{"compound": "Ag9Au2Sb", "space_group": "C2/m", "system": "(001) surface", "method": "DFT-PBEsol", "surface energy per unit area [J/m^2]": 0.4}